Calculated properties

Ruddlesden–Popper Sn₂Ba₃O₇, reaction: release_O2; the RPA on a reaction (on r²SCAN's orbitals); energy cost of O₂ loss within the random-phase approximation (RPA) 6.72 eV per molecule